Simulation summary

We ran HSE06 ΔSCF on r²SCAN+rVV10 geometries on a surface In atom (bonded to 4 O, and to 2 F of the adsorbate; 1.2 Å below the adsorbate-free surface's top heavy atom) beside reacted ClF3 (split into ClF2O (with O from the slab, on In) and F (on In)) on a-InGaZnO₄ (6.9 OH/nm²) (coverage 0.86 per nm²) (remark: its lab check passed, but had no case like this; one small patch, and a learned potential made the glass; the surface is metastable, as it has a lower form; its calibration, in a metal, may not carry over; other products may be lower) and found that its binding energy E_b of the indium 3d5/2 level with respect to the vacuum level of the surface without adsorbates (calibrated to one measured line) is 449.38 eV.
We ran PBEsol ΔSCF on r²SCAN+rVV10 geometries on an In atom (bonded to 3 C, and to O of the surface) of intact adsorbed InEt3 on OH-terminated α-cristobalite SiO₂(101) bearing 4.9 single Si–OH groups per square nanometer (coverage 0.61 per nm²) (remark: its lab check passed, but had no case like this; its calibration, in a metal, may not carry over) and found that its binding energy E_b of the indium 3d5/2 level with respect to the vacuum level of the surface without adsorbates (calibrated to one measured line) is 449.06 eV.
When a surface In atom (bonded to 3 O and 4 F; 1.9 Å below the surface's top heavy atom) of fluorinated bixbyite In₂O₃(111) slab with 10.1 F atoms per nm² of surface is calculated with HSE06 ΔSCF on r²SCAN+rVV10 geometries (remark: its lab check passed, but had no case like this; one of several forms of this termination; its calibration, in a metal, may not carry over), the In 3d5/2 BE (vs. E_vac, one-point calibration to experiment) is 451.30 eV.
We ran PBEsol ΔSCF on r²SCAN+rVV10 geometries on an In atom (in C2H6In; bonded to 2 C, and to 3 Ru of the surface) of the adsorbed product of the step InMe3 → InMe2* + Me* on clean (0001) surface of ruthenium (coverage 0.99 per nm²) (remark: its lab check passed, but had no case like this; its calibration, in a metal, may not carry over; the product may have lower forms) and found that its binding energy of the In 3d5/2 photoemission line (zero at the Fermi level, calibrated using one measured line) is 443.46 eV.
When a surface In atom (bonded to 3 P, and to O of the adsorbate; 0.5 Å below the adsorbate-free surface's top heavy atom) beside intact adsorbed acetic acid on pristine InP (110) facet (coverage 0.68 per nm²) is calculated with PBEsol ΔSCF on r²SCAN+rVV10 geometries (remark: its lab check passed, but had no case like this; its calibration, in a metal, may not carry over), the binding energy E_b of the indium 3d5/2 level with respect to the vacuum level of the surface without adsorbates (calibrated to one measured line) is 449.21 eV.
We ran r²SCAN ΔSCF on r²SCAN+rVV10 geometries on an In atom (bonded to 2 Si of the surface) of reacted InCl3 (split into In (on Si) and 3 × Cl (on Si)) on bare Si(100), with buckled dimers (p(2×2)) (coverage 0.85 per nm²) (remark: its lab check passed, but had no case like this; its calibration, in a metal, may not carry over; other products may be lower; less sure, as electrons probably drifted into a level that the hole pulls down) and found that its binding energy E_b of the indium 3d5/2 level with respect to the vacuum level of the surface without adsorbates (calibrated to one measured line) is 449.81 eV.
We ran r²SCAN ΔSCF on r²SCAN+rVV10 geometries on an In atom (in CH3In; bonded to C, and to 3 Ir of the surface) of reacted InMe3 (split into CH3In (on Ir) and 2 × CH3 (on Ir)) on bare Ir(111) (coverage 0.98 per nm²) (remark: its lab check passed, but had no case like this; its calibration, in a metal, may not carry over; other products may be lower) and found that its binding energy of the In 3d5/2 photoemission line (zero at the Fermi level, calibrated using one measured line) is 443.78 eV.